According to DFT-PBEsol, a neutral Ca vacancy in CaIn2 in P63/mmc (36-atom cell) has an average outward displacement of the defect's nearest neighbors of -0.065 Å and a maximum host-atom displacement Δr_max of 0.132 Å.
According to DFT-PBE, a neutral N vacancy (site 2 of 4) in Sc4AlInN6 in Cmmm (24-atom cell) has an average outward displacement of the defect's nearest neighbors of 0.029 Å and a maximum host-atom displacement Δr_max of 0.281 Å.
At the DFT-r2SCAN level, a neutral Sb-on-In antisite (next to 1 As and 3 Sb) in In2AsSb in P3m1 (36-atom cell) shows an average outward displacement of the defect's nearest neighbors of 0.125 Å and a maximum host-atom displacement Δr_max of 0.262 Å.
According to DFT-r2SCAN, a neutral palladium-site vacancy (V_Pd) (4-fold site) in Pd6GeSi2 in P31m (27 atoms/cell) has an average outward displacement of the defect's nearest neighbors of -0.074 Å and a maximum host-atom displacement Δr_max of 0.340 Å.
At the DFT-PBEsol level, a neutral oxygen-site vacancy (V_O) (next to 2 Hf and 2 Ti) in ordered Hf0.5Ti0.5O2 in Pc (24 atoms/cell) shows an average outward displacement of the defect's nearest neighbors of 0.018 Å and a maximum host-atom displacement Δr_max of 0.470 Å.
At the DFT-PBE level, neutral antisite titanium on the silicon sublattice (Ti_Si) (next to 5 Si, 2 Ta and 3 Ti) in TiTa2Ge2Si4 in C2 (27 atoms/cell) shows an average outward displacement of the defect's nearest neighbors of 0.033 Å and a maximum host-atom displacement Δr_max of 0.124 Å.
At the DFT (LDA) level, neutral antisite silicon on the germanium sublattice (Si_Ge) (site 1 of 3) in ordered Ge1.5Si1.5N4 in Pm (28 atoms/cell) shows an average outward displacement of the defect's nearest neighbors of -0.079 Å and a maximum host-atom displacement Δr_max of 0.086 Å.
At the DFT-PBE level, a neutral Te vacancy (site 3 of 5) in Ge2Sb2Te5 in Cm (36-atom cell) shows an average outward displacement of the defect's nearest neighbors of 0.159 Å and a maximum host-atom displacement Δr_max of 0.455 Å.
At the DFT-PBE level, a neutral scandium-site vacancy (V_Sc) in rock-salt ScS (32 atoms/cell) shows an average outward displacement of the defect's nearest neighbors of -0.009 Å and a maximum host-atom displacement Δr_max of 0.010 Å.
According to DFT-PBEsol, a neutral oxygen-site vacancy (V_O) (next to 2 Si and 1 Zn) in MgZnSi2O6 in R3 (40 atoms/cell) has an average outward displacement of the defect's nearest neighbors of -0.199 Å and a maximum host-atom displacement Δr_max of 0.703 Å.
According to DFT (LDA), a neutral S vacancy (site 1 of 3) in Cd6S3Se2Te in Cm (36-atom cell) has an average outward displacement of the defect's nearest neighbors of -0.182 Å and a maximum host-atom displacement Δr_max of 0.794 Å.
At the DFT-PBE level, a neutral iridium-site vacancy (V_Ir) (site 2 of 3) in Ir5CoAl6 in Cmmm (36 atoms/cell) shows an average outward displacement of the defect's nearest neighbors of -0.131 Å and a maximum host-atom displacement Δr_max of 0.145 Å.
At the DFT-PBE level, a neutral sulfur-site vacancy (V_S) (site 2 of 3) in alpha-Al2S3 (30 atoms/cell) shows an average outward displacement of the defect's nearest neighbors of -0.082 Å and a maximum host-atom displacement Δr_max of 0.655 Å.
At the PBE+D3(BJ) level, a neutral S-on-Se antisite (next to 3 W) in W3MoS6Se2 in Cm (36-atom cell) shows an average outward displacement of the defect's nearest neighbors of -0.007 Å and a maximum host-atom displacement Δr_max of 0.037 Å.
According to DFT-r2SCAN, a neutral tellurium-site vacancy (V_Te) in Ga2S2Te in I41md (40 atoms/cell) has an average outward displacement of the defect's nearest neighbors of -0.351 Å and a maximum host-atom displacement Δr_max of 0.412 Å.
According to DFT-PBE, a neutral Rh vacancy in RhF3 in R-3c (32-atom cell) has an average outward displacement of the defect's nearest neighbors of 0.101 Å and a maximum host-atom displacement Δr_max of 0.140 Å.
At the DFT-PBE level, a neutral Zn-on-Al antisite in ZnAl in R-3m (50-atom cell) shows an average outward displacement of the defect's nearest neighbors of -0.009 Å and a maximum host-atom displacement Δr_max of 0.011 Å.
According to DFT-PBEsol, a neutral nitrogen-site vacancy (V_N) in WN in P3m1 (36-atom supercell at +1% (0001) epitaxial strain) has an average outward displacement of the defect's nearest neighbors of -0.029 Å and a maximum host-atom displacement Δr_max of 0.061 Å.
According to DFT-PBEsol, neutral antisite iron on the silicon sublattice (Fe_Si) in FeCo2Si in Fm-3m (32 atoms/cell) has an average outward displacement of the defect's nearest neighbors of 0.056 Å and a maximum host-atom displacement Δr_max of 0.061 Å.
At the DFT-PBE level, a neutral tantalum-site vacancy (V_Ta) in cubic perovskite KTaO3 (40 atoms/cell) shows an average outward displacement of the defect's nearest neighbors of 0.115 Å and a maximum host-atom displacement Δr_max of 0.132 Å.
According to PBE+D3(BJ), a neutral gallium-site vacancy (V_Ga) (site 7 of 8) in ordered GaTe0.125Se0.875 in P3m1 (48 atoms/cell) has an average outward displacement of the defect's nearest neighbors of -0.623 Å and a maximum host-atom displacement Δr_max of 1.233 Å.
According to DFT-PBE, a neutral Hf-on-Nb antisite in Hf3NbN4 in Pm-3m (32-atom cell) has an average outward displacement of the defect's nearest neighbors of -0.035 Å and a maximum host-atom displacement Δr_max of 0.035 Å.
According to DFT-PBEsol, a neutral chlorine-site vacancy (V_Cl) in vacancy-ordered double perovskite Rb2PtCl6 (36 atoms/cell) has an average outward displacement of the defect's nearest neighbors of -0.027 Å and a maximum host-atom displacement Δr_max of 0.157 Å.
According to PBE+D3(BJ), a neutral Sb vacancy (5-fold site) in Sb2Se3 in Pnma (40-atom cell) has an average outward displacement of the defect's nearest neighbors of -0.067 Å and a maximum host-atom displacement Δr_max of 0.597 Å.
At the DFT-r2SCAN level, a neutral carbon-site vacancy (V_C) (site 2 of 2) in SnC in P63mc (32 atoms/cell) shows an average outward displacement of the defect's nearest neighbors of -0.046 Å and a maximum host-atom displacement Δr_max of 0.109 Å.
According to DFT-PBEsol, neutral antisite rhenium on the tungsten sublattice (Re_W) in W3Re in Pm-3n (32 atoms/cell) has an average outward displacement of the defect's nearest neighbors of -0.004 Å and a maximum host-atom displacement Δr_max of 0.007 Å.
At the DFT-PBE level, a neutral oxygen-site vacancy (V_O) (site 1 of 3) in LaYO3 in Cm (30-atom supercell at +4.5% (10-10) epitaxial strain) shows an average outward displacement of the defect's nearest neighbors of 0.084 Å and a maximum host-atom displacement Δr_max of 0.128 Å.
At the DFT-PBEsol level, a neutral Ba vacancy in BaPbNb2O6 in P4/mmm (40-atom cell) shows an average outward displacement of the defect's nearest neighbors of 0.047 Å and a maximum host-atom displacement Δr_max of 0.274 Å.
At the DFT-PBEsol level, a neutral carbon-site vacancy (V_C) (site 4 of 6) in SnSi5C6 in P3m1 (48 atoms/cell) shows an average outward displacement of the defect's nearest neighbors of 0.012 Å and a maximum host-atom displacement Δr_max of 0.146 Å.
At the DFT-PBEsol level, neutral antisite antimony on the iron sublattice (Sb_Fe) in FeNi6Sb in P4/mmm (32 atoms/cell) shows an average outward displacement of the defect's nearest neighbors of 0.069 Å and a maximum host-atom displacement Δr_max of 0.078 Å.
At the DFT-r2SCAN level, a neutral hydrogen-site vacancy (V_H) (1-fold site) in KCuH3 in I4/mcm (30 atoms/cell) shows an average outward displacement of the defect's nearest neighbors of 0.352 Å and a maximum host-atom displacement Δr_max of 0.479 Å.
At the DFT-PBE level, a neutral carbon-site vacancy (V_C) (next to 2 Mo, 1 Nb and 3 Zr) in Zr2NbMoC4 in C2/m (32 atoms/cell) shows an average outward displacement of the defect's nearest neighbors of 0.122 Å and a maximum host-atom displacement Δr_max of 0.189 Å.